Computed values

When one H2 molecule on free-standing nanoporous graphene (one C6 ring removed, 6 pore-edge C atoms replaced by O) is calculated with r2SCAN+rVV10 (remark: r2SCAN+rVV10 missed its lab check on the few such cases measured), the energy relative to the free gas (at the transition state for passing through) is 0.024 eV, the adsorption energy (in its physisorption well, negative if bound) is -0.051 eV and the barrier to pass through the sheet from its physisorption well is 0.074 eV. When the HF + holey h-BN system (one molecule on a free-standing single layer, six atoms of one ring removed, 6 rim atoms bearing one H apiece) is calculated with HSE06-D3(BJ) on r2SCAN+rVV10 geometries (remark: r2SCAN+rVV10 missed its lab check on the few such cases measured; partly strain, at r2SCAN+rVV10's lattice constant), the energy relative to the free gas (at the transition state for passing through) is 0.66 eV and the barrier to pass through the sheet from its physisorption well is 0.91 eV.